DFT results

Zn2SnO4 (P4122) with Si replacing 12.5% of the Sn atoms, i.e. 1.5×10²¹ Si atoms per cm³ (periodic array of neutral dopants, at the undoped r2SCAN lattice, no spin-orbit coupling) was studied in r2SCAN (remark: not checked against measurements; other states lie between the host-like edges), where its calculated gap between the doped cell's filled and empty bands (at the sampled k-points) equals 1.901 eV.